Computed values

| Crystal | Symmetry | System | Functional | Remark | Result |
|---|---|---|---|---|---|
| (110)-oriented AlNi2V surface | P4/mmm | 5.6 Å thick layer | DFT-PBEsol | - | electronic DOS in a window of about ±0.2 eV centered on the Fermi energy 0.916 states/eV per atom |
| MgCuS2 | P3m1 | (11-20) surface, 5.7 Å film | MGGAC | - | electronic DOS in a window of about ±0.2 eV centered on the Fermi energy 0.799 states/eV per atom |
| GePt2SrZn | - | (100) surface slab, thickness: approx. 9 Å, indexing: ordered cell, substitution: Ir for outermost Pt | BEEF-vdW | doubtful | electronic DOS in a window of about ±0.2 eV centered on the Fermi energy 0.406 states/eV per atom |
| (10-10)-oriented F6NiRh surface | R-3 | 4.3 Å thick layer | DFT-PBEsol | - | electronic DOS in a window of about ±0.2 eV centered on the Fermi energy 0.653 states/eV per atom; spin polarization near the Fermi level -91.30 %; largest atomic spin magnetic moment 1.776 μ_B |